Compound  Space group  Case  Method  Remark  Result
ordered Sn0.25Ge0.75  C2  (100) surface plane, d_slab = 16.7 Å, hydrogen termination  HISS  doubtful: this k-mesh is coarse for a metal  electron affinity (EA) 3.61 eV
Ruddlesden-Popper Ba2ZrO4  I4/mmm  Sc on the Zr site (Sc_Zr), site fraction 1/5  HISS  -  computed widest gap in the density of states around EF 4.591 eV; computed energy gap between occupied and unoccupied states 0.953 eV; net magnetic moment of the simulation cell (spin only) 1 μB; highest spin moment of any atom 0.435 μB
Sc3HfC2Sb2  P3m1  (11-20) surface, 6.7 Å film  HSE  -  electron affinity (EA) 3.44 eV
UAl2  Fd-3m  Lu substituting for U, 1 in 8  HSE  doubtful: the cells may be in different spin or electronic states, so their differences needn't come from the stated change  mean density of states in a window of roughly ±0.4 eV centred on EF 0.472 states/eV per atom; spin polarization ratio near the Fermi energy 19.16 %; net magnetic moment of the simulation cell (spin only) 23.46 μB; highest spin moment of any atom 2.667 μB
dihafnium silicide (Hf2Si)  I4/mcm  (100) surface plane, 9.8 Å thick film  GGA-PBEsol  -  work function 3.09 eV
In5N2P3  Cm  (010) surface plane, 5.8 Å thick film  r²SCAN  -  surface formation energy 0.85 J/m^2
germanium(IV) oxide (GeO2)  Pnma  (100) surface plane, 7.2 Å thick film  TASK  -  valence band maximum below the vacuum level 6.64 eV
W5Mo4  -  (100) film, about 9 Å thick, with Co for the outermost W  HSEsol+SOC  -  mean density of states in a window of roughly ±0.2 eV centred on EF 0.581 states/eV per atom